DFT results

When Ga-site Be at a perfect 60° dislocation with Ga core in GaAs (F$\bar{4}$3m) (Burgers vector 1/2⟨110⟩, line along ⟨110⟩, glide plane (111), core structure: glide set, with a 5/7 ring and a single period, one defect per 16.0 Å of line) is calculated with DFT (r2SCAN), the distance from Be to its nearest atom (at the core, charge -1) is 2.21 Å, the Löwdin charge of Be (at the core, charge -1) is 1.38 e, the distance of its best site from the core's centre (charge -1) is 4.3 Å and the excess Voronoi volume of its best site in the clean core (charge -1) is -6.4 %.